First-principles data

LDA run on cubic calcium stannate finished: mean electron effective mass = 0.22 m_e